Simulation summary

| Crystal | Space group | System | Method | Remark | Result |
|---|---|---|---|---|---|
| Mn₂NbW | P4/mmm, no. 123 | P4/mmm site ordering, fraction of unlike pairs = 67% | MACE-MPA-0 (machine-learned potential) | - | volume 13.9 Å³ per atom |
| Al₄CuNi₂ | C2/m, no. 12 | - | HSEsol | - | density of states within about 0.2 eV of the Fermi energy 0.247 states/eV per atom |
| HfNbSnTi | P4mm, no. 99 | biaxial ε_∥ = -1.6%, (001) plane | r2SCAN+SOC | - | volume 19.2 Å³ per atom |
| AlGa₂Pt₂Sc | P3̄m1, no. 164 | - | r2SCAN-L | - | density of states within about 0.2 eV of the Fermi energy 0.414 states/eV per atom |
| Co₂CsSe₂ | I4/mmm, no. 139 | - | DFT (r2SCAN) | - | net spin moment 0.99 Bohr magnetons per atom |
| Al₂O₅Ti | Pnnm, no. 58 | under 20 GPa pressure | MACE-MPA-0 (machine-learned potential) | - | volume 10.7 Å³ per atom |
| Co₃CuTa₂ | R3̄m, no. 166 | - | hybrid DFT (HSE06) | - | bulk modulus 246 GPa |
| Ge₃Zn₂ | C2/m, no. 12 | - | DFT-PBEsol | - | density of states within about 0.2 eV of the Fermi energy 0.371 states/eV per atom |
| MoSe₆W₂ | P6̄m2, no. 187 | (0001) plane strained biaxially by +1.5%, remaining dimensions unchanged | GW (G0W0@HSE06) | - | calculated energy band gap 1.55 eV |
| CrTiV₂ | Immm, no. 71 | - | SG4 | - | density of states within about 0.2 eV of the Fermi energy 1.315 states/eV per atom; mean carrier speed at the Fermi energy 2.986 10⁵ m/s |
| AgC₂Rb | P4₂/mmc, no. 131 | in the CsAgC₂ lattice | DFT-PBEsol | doubtful | orientationally averaged effective hole mass (harmonic average) 1.156 m₀ |
| CoRh2Pd2 | I4/mmm | on the lattice of CoPt2Pd2 | DFT (r2SCAN) | - | average nearest-neighbor distance 2.649 Å; average Rh-site bond length (12 nearest neighbors) 2.712 Å |
| O₄Pb₃ | Pbam, no. 55 | under 3 GPa pressure | hybrid DFT (HSE06) | - | electron band mass 0.46 m₀ |
| Ga₃In₅Te₈ | P3m1, no. 156 | - | r2SCAN+D3(BJ) | - | heat of formation -0.42 eV atom⁻¹ |
| CoGeNiSi₃ | R3m, no. 160 | - | DFT (r2SCAN) | - | unit-cell edge length a 3.813 Å; lattice parameter c 18.81 Å; crystallographic density D_x 5.775 g/cc; average nearest-neighbor distance 2.302 Å |
| Au₂CuIn | I4/mmm, no. 139 | - | rSCAN | - | density of states within about 0.2 eV of the Fermi energy 0.264 states/eV per atom; mean carrier speed at the Fermi energy 13.94 10⁵ m/s |
| FeIr2Zn | P4/mmm | +3% biaxial strain in the (001) plane, other dimensions held | TPSS | - | net spin moment 0.00 Bohr magnetons per atom |
| CoIrSi | P4/nmm, no. 129 | - | SevenNet-l3i5 (machine-learned potential) | without LO-TO splitting | ω_max(Γ) 454 cm-1 |
| β-tridymite O₂Si | P6₃/mmc, no. 194 | [11̄00], [0001] shear strain component = +2.4% | LMBJ | doubtful | orientationally averaged effective hole mass (harmonic average) 1.921 m₀ |
| AgFeSe₄Sn | Imma, no. 74 | (001) plane strained biaxially by +2%, remaining dimensions unchanged | PBEsol+DMFT | - | highest long-lived on-site d-electron moment in the paramagnetic (PM) phase 1.081 Bohr magnetons; maximum short-time (τ = 0) d-shell moment 1.839 Bohr magnetons; effective mass enhancement 2.089 |
| Al₄Ga₄S₄SeTe₃ | P3m1, no. 156 | -1.5% [112̄0] uniaxial strain | SevenNet-0+D3(BJ) (machine-learned potential) | - | volume 24.2 Å³ per atom |
| AlCo₂CuGaTi | Pmm2, no. 25 | Pmm2 site ordering, fraction of unlike pairs = 50% | DFT (LDA) | doubtful: it includes the strain energy of another functional's geometry | heat of formation -0.41 eV atom⁻¹ |
| Fe3N2 | R-3c | - | DFT (r2SCAN) | - | heat of formation 0.35 eV atom⁻¹ |
| HfPbSe₃ | Amm2, no. 38 | - | hybrid DFT (HSE06) | - | calculated energy band gap 0.62 eV |